The reaction Al* + F* + H(Me2amd)(g) → Al(Me2amd)* + HF(g) (Me2amd = N,N'-dimethylacetamidinate) at a top Al atom (originally bonded to 2 O and 2 F) on amorphous Al2O3 with 7.2 F per nm² (1.11 nm² cell) was studied in RPBE//r2SCAN+rVV10 (remark: not checked against measurements; one patch of a glass that a learned potential made; the surface is metastable, as it has a lower form), where its reaction energy of the ligand's uptake equals 0.46 eV. Within RPBE//r2SCAN+rVV10, the reaction Hf* + HCOOH(g) → Hf(HCOO)* + H* (on O) at a top Hf atom (originally bonded to 5 O) on bare amorphous HfO2 (1.19 nm² cell) (remark: not checked against measurements; one patch of a glass that a learned potential made) is found to have a reaction energy of the ligand's uptake of -1.60 eV. Within RPBE//r2SCAN+rVV10, the reaction Al* + F* + SiBr4(g) → AlBr* + SiFBr3(g) at a top Al atom (originally bonded to 5 F) on alpha-AlF$_{3}$ (01$\bar{1}$2), 5-fold coordinated site (1.92 nm² cell) (remark: not checked against measurements; a state may be metastable) is found to have a reaction energy of the ligand's uptake of 0.78 eV. Within r2SCAN+rVV10, the reaction Zr(Me2amd)2* + F* + H(Me2amd)(g) → Zr(Me2amd)3* + HF(g) (Me2amd = N,N'-dimethylacetamidinate) at the added Zr atom (originally bonded to 6 F) on β-ZrF4(100) with one added ZrF4 unit (1.54 nm² cell) (remark: not checked against measurements; a state may be metastable) is found to have a reaction energy of the ligand's uptake of 1.04 eV. Within HSE06-D3(BJ)//r2SCAN+rVV10, the reaction Ga* + F* + CH3COOH(g) → Ga(CH3COO)* + HF(g) at a top Ga atom (originally bonded to 3 F and 2 O) on fluorinated β-Ga$_{2}$O$_{3}$(010) with 11.6 F/nm² (1.37 nm² cell) (remark: not checked against measurements; the surface is metastable, as it has a lower form) is found to have a reaction energy of the ligand's uptake of -1.16 eV.